First-principles data

Crystal  Case  Functional  Remark  Result
gaseous AsH2(NHMe)  name: (methylamino)arsine  binary-encounter-Bethe (BEB) theory on G0W0 levels//ωB97X-D3(BJ)  not checked against measurements  electron energy at the peak of the ionization cross section 67 eV
amorphous As2Se3  one triplet O2 molecule, at one cell's lowest site, centred 2.8 Å from the nearest atom of the undisturbed glass, closest contact O to As 3.00 Å  PBE0-D3(BJ) on r2SCAN+rVV10 geometries  not checked against measurements; a learned potential made the glass; the search can miss sites where the gas takes an electron or reacts  solution energy (from the free gas, negative if bound) -0.05 eV